{"compound": "tetragonal KSn2Cl5", "space_group": "I4/mcm", "method": "r²SCAN", "remark": "without LO-TO splitting", "highest zone-center phonon frequency [cm-1]": 260}
{"compound": "monoclinic Sn5S3Se7", "space_group": "Cm", "method": "PBE+D3(BJ)", "lattice constant a [Å]": 22.96, "lattice constant b [Å]": 3.792, "lattice constant c [Å]": 8.877, "density [g/cm³]": 5.567, "mean distance to the nearest neighbour [Å]": 2.655, "β of the conventional cell [°]": 106.5}